First-principles data

| formula | case | method | remark | adsorption energy with surface reaction, referenced to the gas-phase molecule (exothermic negative) [eV] |
|---|---|---|---|---|
| SiH(NMe2)3 adsorbed on bare GaN(10-10) | coverage 1.01 per nm², reacted: split into SiC4H13N2 (on Ga and N) and C2H6N (on Ga), 1 Si-N bond opened | r²SCAN+rVV10 | not checked against measurements; other products may be lower | -3.47 |
| SiH2Cl2 adsorbed on bare GaP(110) | coverage 0.80 per nm², reacted: split into SiH2Cl (on P) and Cl (on Ga), 1 Si-Cl bond opened | HSE06-D3//r²SCAN+rVV10 | the same calculation in r2SCAN+rVV10 missed its lab check; other products may be lower | -1.60 |